Calculated properties

PtZn2Ga (space group P6_3/mmc) was studied in r2SCAN, where its resistivity from phonons at 300 K (in the basal plane) equals 9.820 μΩ cm, its resistivity from phonons at 300 K (along c) equals 28.49 μΩ cm, its electron-phonon coupling constant λ equals 0.417 and its electrons' mean free path at 300 K equals 11.06 nm.
Within r2SCAN, Sr2ZrPbO6 (space group Pm) is found to have a formation energy of -2.63 eV per atom.
Within r2SCAN, MgAg2SiS4 (space group I-42m) is found to have a formation energy of -0.78 eV per atom.
Within PBEsol, RbSnInF6 (space group P1) (remark: without LO-TO splitting) is found to have a highest zone-center phonon of 488 cm⁻¹.
As4O5 (space group P2_1/m) was studied in rVV10 (remark: without LO-TO splitting), where its highest zone-center phonon equals 687 cm⁻¹.
BaBe2As2 (space group I4/mmm) (on the lattice of BaBe2P2) was studied in HSE06, where its calculated band gap equals 0.51 eV.
Within HSE06, In2Ga3P2Sb3 (space group R3m) is found to have a calculated band gap of 0.00 eV.
Within HSEsol, Sr2IrNi (space group R3m) is found to have a density of states within about 0.2 eV of the Fermi level of 0.640 states/eV per atom and a mean Fermi velocity of 4.323 10⁵ m/s.
MoPt (space group P2_1/m) was studied in PBEsol, where its density of states within about 0.2 eV of the Fermi level equals 0.847 states/eV per atom, its Drude plasma energy (mean over directions) equals 6.103 eV and its resistivity times mean free path, ρλ (mean over directions) equals 6.919 10⁻¹⁶ Ω m².
TiIrZnAl (space group F-43m) (ε_[111] = -3%, uniaxial) was studied in MS0, where its volume equals 14.0 Å³ per atom.
Within r2SCAN, Ba2LaTaO6 (space group C2/m) (at 10 GPa) is found to have a calculated smallest direct gap of 4.289 eV.
Within PBEsol+D3(BJ), Be2AuGaSe4 (space group I-42m) is found to have a calculated band gap of 1.22 eV.
BeCdZn2Se4 (space group R3m) was studied in MACE-MPA-0 (machine-learned potential), where its bulk modulus equals 56 GPa.
NaAlAsH (space group P6_3mc) was studied in r2SCAN, where its calculated band gap equals 2.50 eV.
Ir7Cd (space group Fm-3m) was studied in SOGGA (remark: doubtful), where its density of states within about 0.2 eV of the Fermi level equals 0.800 states/eV per atom.
TiMnRhSi (space group F-43m) was studied in RPA@r2SCAN, where its formation energy equals -0.73 eV per atom.